Simulation summary

[r2SCAN] ZnCu3Pd2 [C2/m]: nearest-neighbour spacing d(Cu–Cu) = 2.48 Å, shortest Pd–Zn bond length = 2.56 Å, shortest Pd–Cu bond length = 2.58 Å
[r2SCAN] La3Ni4Si2 [C2/m]: Si 3p PDOS per atom integrated over occupied states = 3.0, normalized first moment of the occupied Si 3p projected density of states about EF = -3.01 eV
[r2SCAN] RhNi6Co5 [Cmmm]: mean Bader effective charge QB of Co = 0.18 e, mean Bader effective charge QB of Ni = -0.09 e, mean Bader effective charge QB of Rh = -0.40 e
[HSE06] CaSr2Li4As4 [Immm]: calculated energy band gap = 0.28 eV
[r2SCAN] PbOsO4 [Cmcm]: total DOS at the Fermi energy calculated with SOC = 0.41 per eV per atom
[r²SCAN+rVV10] In7Te10 [R32]: n-type DOS effective mass = 1.3 m₀, NC (300 K) = 3.5e+19 per cm³, E_CB2 − E_CB1 = 0.02 eV, hole mass = 2.7 m₀, mh* (DOS) = 5.5 m₀, effective DOS Nv (T = 300 K) = 3.2e+20 per cm³
[r2SCAN] Ag6MgCa [Pmm2]: nearest-neighbour spacing d(Ag–Ag) = 2.83 Å, shortest Mg–Ag bond length = 2.92 Å, shortest Ca–Ag bond length = 3.02 Å
[r2SCAN] CoPrLi2H8 [P-3m1] (remark: 4f levels left out): ΔE_hull = 0.0 meV atom⁻¹, theoretical density = 3.67 g/cm3